When gaseous MoCl2Br (name: bromodichloromolybdenum) is calculated with binary-encounter-Bethe (BEB) theory on Hartree-Fock orbitals with an ωB97M-V threshold (remark: not checked against measurements; Hartree-Fock's electronic state may differ from DFT's), the electron-impact total ionization cross section (TICS) at 70 eV is 13.8 Å², the electron-impact total ionization cross section (TICS) at 100 eV is 13.3 Å², the electron-impact total ionization cross section (TICS) at 200 eV is 10.4 Å², the electron-impact total ionization cross section (TICS) at 500 eV is 6.02 Å² and the electron-impact total ionization cross section (TICS) at 1000 eV is 3.63 Å².
We ran binary-encounter-Bethe (BEB) theory on Hartree-Fock orbitals with an ωB97M-V threshold on gaseous AsH2Et (name: ethylarsine) (remark: not checked against measurements) and found that its electron-impact total ionization cross section (TICS) at 70 eV is 10.3 Å², its electron-impact total ionization cross section (TICS) at 100 eV is 9.73 Å², its electron-impact total ionization cross section (TICS) at 200 eV is 7.42 Å², its electron-impact total ionization cross section (TICS) at 500 eV is 4.21 Å² and its electron-impact total ionization cross section (TICS) at 1000 eV is 2.52 Å².
We ran binary-encounter-Bethe (BEB) theory on Hartree-Fock orbitals with an ωB97M-V threshold on gaseous GaMe2(OSiMe3) (name: dimethyl(trimethylsiloxo)gallium) (remark: not checked against measurements) and found that its electron-impact total ionization cross section (TICS) at 70 eV is 21.6 Å², its electron-impact total ionization cross section (TICS) at 100 eV is 21.2 Å², its electron-impact total ionization cross section (TICS) at 200 eV is 17.0 Å², its electron-impact total ionization cross section (TICS) at 500 eV is 10.1 Å² and its electron-impact total ionization cross section (TICS) at 1000 eV is 6.23 Å².
We ran binary-encounter-Bethe (BEB) theory on Hartree-Fock orbitals with an ωB97M-V threshold on gaseous IrO2H2 (name: dihydridodioxoiridium) (remark: not checked against measurements; its ionization threshold is unsure; Hartree-Fock's electronic state may differ from DFT's) and found that its electron-impact total ionization cross section (TICS) at 70 eV is 7.44 Å², its electron-impact total ionization cross section (TICS) at 100 eV is 7.62 Å², its electron-impact total ionization cross section (TICS) at 200 eV is 6.54 Å², its electron-impact total ionization cross section (TICS) at 500 eV is 4.10 Å² and its electron-impact total ionization cross section (TICS) at 1000 eV is 2.56 Å².
We ran binary-encounter-Bethe (BEB) theory on Hartree-Fock orbitals with an ωB97M-V threshold on gaseous HCS (name: thioformyl radical) (remark: not checked against measurements) and found that its electron-impact total ionization cross section (TICS) at 70 eV is 5.75 Å², its electron-impact total ionization cross section (TICS) at 100 eV is 5.44 Å², its electron-impact total ionization cross section (TICS) at 200 eV is 4.15 Å², its electron-impact total ionization cross section (TICS) at 500 eV is 2.35 Å² and its electron-impact total ionization cross section (TICS) at 1000 eV is 1.41 Å².
We ran binary-encounter-Bethe (BEB) theory on Hartree-Fock orbitals with an ωB97M-V threshold on gaseous GeMe3(SMe) (name: (methanethiolato)trimethylgermane) (remark: not checked against measurements) and found that its electron-impact total ionization cross section (TICS) at 70 eV is 18.9 Å², its electron-impact total ionization cross section (TICS) at 100 eV is 18.0 Å², its electron-impact total ionization cross section (TICS) at 200 eV is 13.8 Å², its electron-impact total ionization cross section (TICS) at 500 eV is 7.90 Å² and its electron-impact total ionization cross section (TICS) at 1000 eV is 4.74 Å².
When gaseous Mo(PF3)5 (name: pentakis(trifluorophosphine)molybdenum) is calculated with binary-encounter-Bethe (BEB) theory on Hartree-Fock orbitals with an ωB97M-V threshold (remark: not checked against measurements; Hartree-Fock's electronic state may differ from DFT's), the electron-impact total ionization cross section (TICS) at 70 eV is 27.0 Å², the electron-impact total ionization cross section (TICS) at 100 eV is 28.9 Å², the electron-impact total ionization cross section (TICS) at 200 eV is 26.2 Å², the electron-impact total ionization cross section (TICS) at 500 eV is 17.2 Å² and the electron-impact total ionization cross section (TICS) at 1000 eV is 11.0 Å².
We ran binary-encounter-Bethe (BEB) theory on Hartree-Fock orbitals with an ωB97M-V threshold on gaseous AlMe2Et (name: ethyldimethylaluminium) (remark: not checked against measurements) and found that its electron-impact total ionization cross section (TICS) at 70 eV is 14.9 Å², its electron-impact total ionization cross section (TICS) at 100 eV is 14.3 Å², its electron-impact total ionization cross section (TICS) at 200 eV is 11.0 Å², its electron-impact total ionization cross section (TICS) at 500 eV is 6.33 Å² and its electron-impact total ionization cross section (TICS) at 1000 eV is 3.80 Å².